crystal & space group & system & functional & remark & only stable charge state [e] \\
\hline
zinc-blende AsIn & F$\bar{4}$3m, cubic & In-site Gd (Gd$_{\mathrm{In}}$) & HSE06 & this method missed its lab check & 0.00 \\
AlAs$_4$In$_3$ & P$\bar{4}$3m, cubic & Al-site Ga (Ga$_{\mathrm{Al}}$), alloy with an ordered atomic arrangement & r2SCAN+rVV10 with HSE06 band edges & - & 0.00 \\
alpha-OSn & - & Sn-site C (C$_{\mathrm{Sn}}$) & DD-RSH-CAM & this method missed its lab check & 0.00 \\
diamond-cubic Ge & - & interstitial Ni atom (Ni$_{\mathrm{i}}$) & r2SCAN with HSE06 band edges & a lower state may be missing; a further charge may be stable; this method missed its lab check & 0.00 \\
4H-CSi & P6$_3$mc, hexagonal & Si-site Ge (Ge$_{\mathrm{Si}}$), 2b site, CN = 4 (C), d$_{avg}$ = 1.89 Å & DD-RSH-CAM & - & 0.00 \\
alpha-GeTe & - & Te-site Se (Se$_{\mathrm{Te}}$) & r2SCAN+rVV10 with HSE06 band edges & this method missed its lab check & 0.00 \\
zinc-blende InP & F-43m & As on P's site & HSE06 & - & 0.00 \\